DFT results

GGG (GGG); r2SCAN; μ_spin(Gd) 6.89 μ_B